DFT results

Calculations on IrSi (Pnma, no. 62) (MnP structure with b < a < c, under uniaxial tensile stress in the [010] direction) with r2SCAN meta-GGA (remark: past the first instability in r2SCAN) yield a transverse strain perpendicular to the loading direction and to [100] at 17.5% tensile strain of -8.1 %, a transverse strain perpendicular to the loading direction and to [100] at 20% tensile strain of -9.2 %, a transverse strain perpendicular to the loading direction and to [100] at 22.5% tensile strain of -10.6 %, a transverse strain perpendicular to the loading direction and to [100] at 25% tensile strain of -12.5 %, a transverse strain perpendicular to the loading direction and to [100] at 26.1% tensile strain of -13.5 % and a transverse strain perpendicular to the loading direction and to [100] at 27.5% tensile strain of -14.8 %.

With HSE06 hybrid DFT, we obtain for the N-Y pair (N_O–Y_Zr) in ZrSiO4 (I41/amd, no. 141) (charge 0, spin 1, about Cs symmetry, nucleus: Y with 7 O at 2.20 to 2.38 Å and 1 N at 2.69 Å, part of the defect, 2.69 Å from the atom with the most spin) a ∫(ρ↑ − ρ↓) dV over the atom's Voronoi cell of 0.013 electrons, a s-orbital spin population in the atom's PAW sphere of -0.001 electrons, an integrated p spin density inside the atomic PAW sphere of 0.007 electrons, a d-orbital spin population in the atom's PAW sphere of 0.008 electrons and a f-projected spin magnetization within the atom's PAW sphere of 0.003 electrons.

Calculations on a substitutional Al impurity at the Pb site (Al_Pb) in galena (PbS) with DD-RSH-CAM (remark: this method missed its lab check) yield a highest stable charge state of 1 e and a lowest value of q among the stable charge states of 0.00 e.

With r2SCAN-D4//ωB97X-D3(BJ), we obtain for the gas-phase formation of NbClI4 and BCl2I from NbI5 and BCl3 via ligand exchange (remark: not checked against measurements) a heat of reaction ΔH at 298 K of 15.1 kJ mol⁻¹.

With rev-vdW-DF2, we obtain for MoO2Br2* → MoO2Br* + Br* on Mo(321) already carrying 12.6 × 10¹⁴ NH/cm² (slab area 1.11 × 10⁻¹⁴ cm² per cell) a Mo-Br bond length in the transition state (breaking bond) of 3.81 Å, a ν‡ (magnitude of the imaginary frequency, fixed slab) of 27 cm-1, a Bader charge on the adsorbate in the transition state (net) of -1.21 e and a change in forward activation energy on including zero-point energy of 0.00 eV.

Calculations on a substitutional Fe impurity at the B site (Fe_B) in Al7BN8 (Cm, no. 8) (ordered compound, μi set to the pure elements) with rev-vdW-DF2 with HSE06 band edges (remark: not checked against measurements) yield a defect formation energy at mid-gap of 1.40 eV and a lowest-formation-energy charge state at midgap of 0.00 e.

Calculations on a C atom (in C4H11NSi; bonded to 2 H, N and C; one of 2 alike) of reacted SiH3(NEt2) (split into C4H11NSi (on O and Ru) and 2 × H (on Ru)) on (2×2)-O/Ru(0001) (0.25 ML, hcp hollow) (adsorbate coverage of 0.99 per nm²) with RPBE ΔSCF on r2SCAN+rVV10 geometries (remark: its lab check passed, but had no case like this; other products may be lower) yield an EB(C 1s) (EF = 0, calibrated to one experimental line) of 285.33 eV.

Calculations on the elementary reaction Ni(CH3N(CH2)CH2CH2N(CH3)CH3)Cl2* → NiCl2* + CH3N(CH2)CH2CH2N(CH3)CH3* on the Al termination of Ni2Al3(10-11) with RPBE//rev-vdW-DF2 (remark: this method puts whole depositions too far uphill) yield a reaction energy at infinite separation of the adsorbed species of -0.65 eV.